With DFT-PBEsol, we obtain for Y<sub>2</sub>LuLaO<sub>6</sub> in Pm (uniaxial strain ∥ [100]: +1%) a low-frequency dielectric constant of 21.1.

Calculations on Al<sub>3</sub>Cu<sub>2</sub> in P-3m1 (sheared by +3.6% between the [11-20] and [0001] axes) with DFT (LDA) yield a lowest Γ-point phonon frequency excluding acoustic modes (imaginary reported as negative) of 125.2 cm⁻¹.

Calculations on HfAlS in P4/nmm (on the lattice of HfGaS) with DFT (r2SCAN) yield a calculated VBM–CBM gap of 0.00 eV.

Calculations on Al<sub>2</sub>GaP<sub>3</sub> in C222 with DFT (r2SCAN) (remark: without LO-TO splitting) yield a highest Γ-point phonon frequency of 454 cm⁻¹.

Calculations on PbMg3TeSSe2 in Cm with DFT (r2SCAN) (remark: doubtful) yield a hole conductivity effective mass (directional harmonic mean) of 0.916 m_e.

Calculations on KCaScF6 in P-6 with RPA@r²SCAN yield a formation energy per atom of -3.87 eV per atom.

With DFT (r2SCAN), we obtain for AlGaInAs<sub>3</sub> in P3m1 a hole conductivity effective mass (directional harmonic mean) of 0.138 m_e.

With r²SCAN+D4+SOC, we obtain for Lu<sub>3</sub>LaS<sub>4</sub>TeSe in P1 a formation energy per atom of -2.22 eV per atom.

Calculations on AlAg<sub>3</sub> in P-6m2 with DFT-PBEsol yield a K<sub>0</sub> of 114 GPa.

With vdW-DF3-opt1, we obtain for AlPt<sub>2</sub>Mg in I4/mmm (at the lattice parameters of MgPt<sub>2</sub>In) an electronic density of states near the Fermi level (within about 0.2 eV) of 0.242 states/eV per atom and a ⟨v<sub>F</sub>⟩ of 10.22 10⁵ m/s.

Calculations on Al<sub>3</sub>P<sub>2</sub>As in P-4m2 (under 2 GPa pressure) with DFT (r2SCAN) yield a lowest Γ-point phonon frequency excluding acoustic modes (imaginary reported as negative) of 81.79 cm⁻¹, an orientation-averaged phonon thermal conductivity at room temperature of 50.17 W m⁻¹ K⁻¹, a κ<sub>L</sub> (⊥ c, 300 K) of 59.31 W m⁻¹ K⁻¹, a c-axis component of the lattice thermal conductivity tensor at room temperature of 31.90 W m⁻¹ K⁻¹ and an average lattice thermal conductivity of the isotopically pure crystal at room temperature of 50.17 W m⁻¹ K⁻¹.

With HISS, we obtain for Al<sub>2</sub>GaIn<sub>2</sub>Sb<sub>5</sub> in R3m a calculated E<sub>g</sub>^dir of 0.916 eV and a hole conductivity effective mass (directional harmonic mean) of 0.144 m_e.

With BEEF-vdW, we obtain for In5P4Sb in I-4m2 (-1% biaxial strain in the (001) plane) a strain energy E<sub>s</sub> of 1.362 meV per atom and a mean biaxial stress (tension positive) of -0.760 GPa.

With DFT (r2SCAN), we obtain for ordered SnS<sub>0.8</sub>Te<sub>0.2</sub> in C2/m a formation energy per atom of -0.37 eV per atom.

Calculations on ZrGeC<sub>2</sub> in P3m1 with DFT-PBEsol (remark: doubtful) yield an average high-frequency dielectric constant of 14.31 and a static refractive index n(0) averaged over directions of 3.783.

With rVV10, we obtain for Re<sub>2</sub>WS<sub>5</sub>Te in P3m1 an electronic density of states near the Fermi level (within about 0.2 eV) of 0.526 states/eV per atom, a spin polarisation in the vicinity of the Fermi level of 16.78 %, a Hill shear modulus of 23.44 GPa, an E<sub>VRH</sub> of 61.08 GPa, a stiffness matrix element C11 of 134.2 GPa and a stiffness matrix element C12 of 56.72 GPa.